First-principles data

HSE gives the Ga$_{\mathrm{Al}}$–Cu$_{\mathrm{i}}$ pair in corundum (aluminium oxide) (charge +3, spin 1, about C1 symmetry, nucleus: Al with 6 O at 1.80 to 1.99 Å and 1 Cu at 2.28 Å, 2.28 Å from the atom with the most spin) (remark: the isotropic part lacks core polarization) a principal ²⁷Al hyperfine coupling of smallest magnitude of -4.65 MHz, an intermediate-magnitude principal value of the ²⁷Al hyperfine tensor of -6.52 MHz and a largest-magnitude principal component of A(²⁷Al) of -6.54 MHz.
HSE predicts that the Al$_{\mathrm{Zr}}$–N$_{\mathrm{O}}$ pair in ordered Hf$_{0.5}$Zr$_{0.5}$O$_2$ (Pc) (polar orthorhombic phase, Hf and Zr in alternate (001) planes, charge +1, spin 1/2, on the O site with 1 Hf and 2 Zr at a mean 2.11 Å, about C1 symmetry, nucleus: Al with 4 O at 1.81 to 2.01 Å and 1 N at 1.93 Å, part of the defect, 1.93 Å from the atom with the most spin) (remark: the isotropic part lacks core polarization) has a principal ²⁷Al hyperfine coupling of smallest magnitude of -31.9 MHz, an intermediate-magnitude principal value of the ²⁷Al hyperfine tensor of -33.5 MHz and a largest-magnitude principal component of A(²⁷Al) of -34.5 MHz.